Simulation summary

With LDA, we obtain for monoclinic (P21/c) ZrO2 with Y on 6.25% and Sc on 6.25% of cation sites and compensating vacancies on 3.12% of O sites (cell and ions relaxed to zero stress, single Zr28Y2Sc2O62 SQS cell) (remark: not checked against measurements) an ε∞ (mean) of 5.12.
Calculations on an N atom (in C6H20HfN3O3Zr; bonded to 2 C and Hf; accepting an H bond from O; one of 3 alike) of the adsorbed product of the step Zr-O-H* + Hf(NMe2)4 → Zr-O-Hf(NMe2)3* + HNMe2 (earlier: ZrCl4 binds at O-H and loses Cl as HCl, then H2O replaces the grafted group's Cl with OH, releasing HCl (three times)) on hydroxylated α-cristobalite SiO2(101) (single silanols, 4.9 OH/nm²) (adsorbate coverage of 0.61 per nm²) with r²SCAN+rVV10 (remark: the product may have lower forms) yield a N–C bond length of 1.46 Å, a N–Hf bond length of 2.14 Å, a H···acceptor distance of the hydrogen bond accepted from O of 1.59 Å and a vertical position with respect to the top non-H surface atom prior to adsorption of 1.8 Å.
Calculations on an O atom (bonded to 3 In and 1 Zn; 3.36 Å from the defect) at an O vacancy (charge +2; the missing O was bonded to 2 In and 2 Zn; nearest metals Zn at 2.2 Å, In at 2.4 Å, In at 2.4 Å, Ga at 3.0 Å and Zn at 3.5 Å) in amorphous InGaZnO4 with r²SCAN (remark: not checked against measurements; a learned potential made the glass; includes a lasting rearrangement of the glass; without the cell's charged background, about 0.2 eV higher per unit of positive charge; with the core hole its sign may differ) yield an initial-state chemical shift of the O 1s binding energy from its mean in the defect-free film of 0.33 eV and an initial-state oxygen 1s core-electron binding energy minus that of the same atom without the defect of 0.03 eV.
Calculations on gaseous GeH3Ph⁺ (doublet, cation of: phenylgermane) with ωB97X-D3(BJ) yield a Ge–H distance (center to ligand) of 1.530 Å, a Ge–C distance (center to ligand) of 1.981 Å, a smallest ∠(C–Ge–H) of 105 deg, a largest ∠C–Ge–H of 107 deg, a narrowest H–Ge–H angle of 112 deg and a largest ∠H–Ge–H of 114 deg.